First-principles data

[LC-ωPBE-D3(BJ)/SMD//B3LYP-D4] aqueous Ge–H oxidation of germanium, modeled as a Ge(GeH₃)₂F-H cluster, with H₂O₂ as the oxidant, stepwise oxidation mechanism, 3 additional explicit waters, etchant concentration 1 mol/L (remark: this method missed its lab check; in ωB97M-V/SMD it lies below a neighboring minimum, so is no barrier from that side): free energy of activation from the separated reactants to the first transition state at 25 °C (Ge–O bond formation with 2 hydrogen transfers) = 64.1 kJ mol⁻¹